Computed values

formula & symmetry & system & theory & remark & result \\
\hline
RuMnScSi₂ & No. 119 & - & HSEsol & - & density of states N(E) averaged over approximately EF ± 0.2 eV 0.266 states/eV per atom; degree of spin polarisation around EF 15.36 %; maximum spin magnetic moment on a single atom 3.482 μB \\
Nb₅Ta₄Ti & No. 123 & - & r2SCAN+SOC & - & density of states N(E) averaged over approximately EF ± 0.2 eV 1.526 states/eV per atom \\
AlWV & No. 156 & (112̄0) face, 4.3-Å-thick slab & PBEsol & - & density of states N(E) averaged over approximately EF ± 0.2 eV 1.154 states/eV per atom \\
Sn₃AuNi & No. 14 & (100) face, 13.1-Å-thick slab & N12 & doubtful & density of states N(E) averaged over approximately EF ± 0.2 eV 0.453 states/eV per atom \\
La₃As₂S & No. 71 & (010) face, 9.0-Å-thick slab & r²SCAN & - & density of states N(E) averaged over approximately EF ± 0.2 eV 0.296 states/eV per atom \\
PdAuSnSb & P3m1 & (11-20) surface, 4.2 Å film & LDA & - & density of states N(E) averaged over approximately EF ± 0.2 eV 0.511 states/eV per atom \\
Al₃Ni₂Mn & No. 123 & - & LDA & - & density of states N(E) averaged over approximately EF ± 0.2 eV 0.458 states/eV per atom; degree of spin polarisation around EF -13.95 %; maximum spin magnetic moment on a single atom 2.281 μB \\
ScPtSn & - & (110) film, about 9 Å thick, with Au for the outermost Pt & r²SCAN & - & density of states N(E) averaged over approximately EF ± 0.2 eV 0.839 states/eV per atom \\
Ag₃Au₂ & No. 12 & (001) face, 9.1-Å-thick slab & r2SCAN+SOC & - & density of states N(E) averaged over approximately EF ± 0.2 eV 0.316 states/eV per atom \\
Sn₂AuPdLa & No. 11 & (010) face, 4.6-Å-thick slab & PBEsol & - & density of states N(E) averaged over approximately EF ± 0.2 eV 0.823 states/eV per atom \\
Co3Cu4 & R3m & (11-20) surface, 5.0 Å film & r2SCAN+rVV10 & - & density of states N(E) averaged over approximately EF ± 0.2 eV 0.518 states/eV per atom; degree of spin polarisation around EF -42.01 %; maximum spin magnetic moment on a single atom 2.122 μB \\
ZnCuAuHf & No. 216 & (110) face, 8.9-Å-thick slab & PBEsol & - & density of states N(E) averaged over approximately EF ± 0.2 eV 0.557 states/eV per atom \\
Zn₂NiCo & No. 225 & (110) face, 4.0-Å-thick slab & vdW-DF2 & - & density of states N(E) averaged over approximately EF ± 0.2 eV 1.108 states/eV per atom; degree of spin polarisation around EF -66.40 %; maximum spin magnetic moment on a single atom 1.054 μB \\
NiFe₂As & No. 139 & (100) face, 7.0-Å-thick slab & HSE06 & doubtful: the cells may be in different spin or electronic states, so their differences needn't come from the stated change & density of states N(E) averaged over approximately EF ± 0.2 eV 0.168 states/eV per atom; degree of spin polarisation around EF -3.90 % \\
hexagonal NiFeGe & - & (101̄0) face, 10.4-Å-thick slab & r²SCAN & not the ground state & density of states N(E) averaged over approximately EF ± 0.2 eV 0.667 states/eV per atom; degree of spin polarisation around EF -47.19 %; maximum spin magnetic moment on a single atom 2.960 μB \\
PdCoZr₄ & No. 124 & (110) face, 9.1-Å-thick slab & HSE06 & - & density of states N(E) averaged over approximately EF ± 0.2 eV 0.729 states/eV per atom \\
Ir3Rh & P63/mmc & (0001) surface, 11.0 Å film & LDA & - & density of states N(E) averaged over approximately EF ± 0.2 eV 1.391 states/eV per atom \\
Fe4Al3 & I4/mmm & (101) surface, 8.7 Å film & PBEsol & - & density of states N(E) averaged over approximately EF ± 0.2 eV 0.734 states/eV per atom; degree of spin polarisation around EF -21.22 %; maximum spin magnetic moment on a single atom 2.582 μB \\
Ru₄VHf₅ & No. 123 & - & r²SCAN & not the ground state; doubtful & density of states N(E) averaged over approximately EF ± 0.2 eV 0.570 states/eV per atom \\
AlPt₂Co₃ & - & (110)-oriented slab, t_film ≈ 8 Å, surface ∥ parent {110}_tet & SOGGA & - & density of states N(E) averaged over approximately EF ± 0.2 eV 1.349 states/eV per atom; degree of spin polarisation around EF -57.28 %; maximum spin magnetic moment on a single atom 2.010 μB \\
Pd7Ag2 & - & (10-11) film, about 11 Å thick ({311} on the underlying cubic axes), with Au for the outermost Ag & PBEsol & - & density of states N(E) averaged over approximately EF ± 0.2 eV 1.590 states/eV per atom \\
AlPt₂ScCa & No. 119 & (100) face, 10.4-Å-thick slab & HSEsol & - & density of states N(E) averaged over approximately EF ± 0.2 eV 0.426 states/eV per atom \\
MnAgAl2 & P4/mmm & (110) surface, 3.9 Å film & r²SCAN & doubtful & density of states N(E) averaged over approximately EF ± 0.2 eV 0.505 states/eV per atom \\
Co₅Mn₆Ge & No. 65 & (010) face, 12.1-Å-thick slab & PBEsol & - & density of states N(E) averaged over approximately EF ± 0.2 eV 0.882 states/eV per atom; degree of spin polarisation around EF 26.98 %; maximum spin magnetic moment on a single atom 3.247 μB \\